Simulation summary

We ran r2SCAN+rVV10 on a free-standing (110) film of 10 cation layers cut from zinc blende (F-43m) ZnO (indexed on a 4.5 × 4.5 × 4.5 Å cell, 2×2 cell, with 3 H2O taken up on each face per 58 Å² cell) (remark: not checked against measurements) and found that its eff. coordination no., cation layer 1 from the surface, avg. of both faces is 4.3, its eff. coordination no., cation layer 2 from the surface, avg. of both faces is 4.0, its eff. coordination no., cation layer 3 from the surface, avg. of both faces is 4.0, its eff. coordination no., cation layer 4 from the surface, avg. of both faces is 4.0 and its eff. coordination no., cation layer 5 from the surface, avg. of both faces is 4.0.
We ran LAK with a full core hole on r2SCAN geometries on an O atom (neighbours Zn at 1.97 Å (which has 4 O), In at 2.07 Å (5 O), Zn at 2.10 Å (5 O), Zn at 2.41 Å (4 O); 2.37 Å from the defect) at an O vacancy (charge +2; the missing O was bonded to 2 In and 2 Zn; nearest metals Zn at 2.3 Å, Zn at 2.3 Å, In at 2.7 Å, In at 3.0 Å and Zn at 3.0 Å) in amorphous In-Zn oxide (In:Zn = 1:2) (remark: such values missed their lab check; a learned potential made the glass) and found that its oxygen K-edge absorption threshold shift ΔE relative to the same atom in the absence of the defect is -0.46 eV and its O K-edge NEXAFS centroid shift referenced to the same atom without the defect is -0.26 eV.